First-principles data

r2SCAN run on Mn₂VAl(100) surface in Fm-3m finished: surface formation energy = 1.93 J/m2
PBEsol run on InZr₃N₂(10-12) surface in P6₃/mmc finished: surface formation energy = 1.74 J/m2
r2SCAN run on hcp Hf in P63/mmc, (10-10) surface finished: surface formation energy = 2.07 J/m2
r2SCAN run on Th₂Hg(112) surface in I4/mcm finished: surface formation energy = 1.11 J/m2
r2SCAN run on SrLu₂O₄(001) surface in Pnma finished: surface formation energy = 1.12 J/m2
r2SCAN run on CaSc₂Rh₄Ge₃(113) surface in P-4m2 (remark: perhaps lowered by a distortion) finished: surface formation energy = 0.71 J/m2
r2SCAN run on Er2B4C in Immm, (103) surface finished: surface formation energy = 2.07 J/m2
r2SCAN run on Sc₆Ga₂N(110) surface in Fm-3m finished: surface formation energy = 1.37 J/m2